crystal  case  functional  remark  energy difference from the wurtzite phase, E − E_wurtzite [meV per formula unit]
rock salt-type AlN:Sr,Hf (4.17% Sr, 4.17% Hf, relative to all cations)  zero pressure, one Al44Sr2Hf2N48 SQS  HSE06 on r2SCAN+rVV10 geometries  the same calculation in r2SCAN+rVV10 missed its lab check  352.6
(Be, Zr) co-doped layered hexagonal AlN with 8.33% Be and 8.33% Zr on the cation sites, layers held flat  zero pressure, one Al40Be4Zr4N48 SQS  HSE06 on r2SCAN+rVV10 geometries  not checked against measurements  173.8
(Mg, Sn) co-doped layered hexagonal GaN with 12.5% Mg and 12.5% Sn on the cation sites, layers held flat  zero pressure, one Ga36Mg6Sn6N48 SQS  r²SCAN  not checked against measurements  374.8
(Ga, Gd) co-doped layered hexagonal AlN with 8.33% Ga and 8.33% Gd on the cation sites, layers held flat  zero pressure, one Al40Ga4Gd4N48 SQS  r²SCAN  not checked against measurements  273.7
rock salt-type GaN:Li,P (8.33% Li, 8.33% P, relative to all cations)  zero pressure, one Ga40Li4P4N48 SQS  LDA  the same calculation in r2SCAN+rVV10 missed its lab check  620.9
rock salt-type GaN:Be,Hf (25% Be, 25% Hf, relative to all cations)  zero pressure, one Ga24Be12Hf12N48 SQS  GGA-PBEsol  the same calculation in r2SCAN+rVV10 missed its lab check  382.0
cubic zinc-blende Al0.67Sc0.33N with 4.17% of the cations substituted by Ca and 4.17% by Hf  zero pressure, one Al28Sc16Hf2Ca2N48 SQS  GGA-PBEsol  not checked against measurements  120.6
held-flat layered hexagonal AlN with P on the anion site at 8.33% occupancy  Al48P4N44 periodic cell, no epitaxial constraint, relaxed lattice  r2SCAN+rVV10  not checked against measurements  357.1
cubic zinc-blende AlN with 4.17% of the cations substituted by Zn and 4.17% by Ge  zero pressure, one Al44Zn2Ge2N48 SQS  HSE06 on r2SCAN+rVV10 geometries  not checked against measurements  55.1
rock salt-type GaN:Li,Ti (4.17% Li, 8.33% Ti, relative to all cations)  zero pressure, one Ga42Ti4Li2N48 SQS  r2SCAN+rVV10  this method missed its lab check  693.1
(Zn, Hf) co-doped layered hexagonal Al0.67Sc0.33N with 8.33% Zn and 8.33% Hf on the cation sites, layers held flat  zero pressure, one Al24Sc16Hf4Zn4N48 SQS  r²SCAN  not checked against measurements  55.6
B3-type ZnO with Ca at 41.7% cation-site occupancy  zero pressure, one Zn28Ca20O48 SQS  HSE06 on r2SCAN+rVV10 geometries  not checked against measurements  47.4
(Sr, Ge) co-doped layered hexagonal GaN with 12.5% Sr and 12.5% Ge on the cation sites, layers held flat  zero pressure, one Ga36Sr6Ge6N48 SQS  r²SCAN  not checked against measurements  432.5
rock salt-type Al0.75Sc0.25N:Zn,Ti (8.33% Zn, 8.33% Ti, relative to all cations)  zero pressure, one Al28Sc12Ti4Zn4N48 SQS  r2SCAN+rVV10  this method missed its lab check  107.0
cubic zinc-blende GaN with 8.33% of the cations substituted by Li and 16.7% by Hf  zero pressure, one Ga36Hf8Li4N48 SQS  r²SCAN  not checked against measurements  80.3
layered hexagonal (held flat) AlN with In on 8.33% of the cation sites and Y on 8.33% of the cation sites  stress-free, one quasi-random Al40In4Y4N48 cell  GGA-PBEsol  not checked against measurements  224.1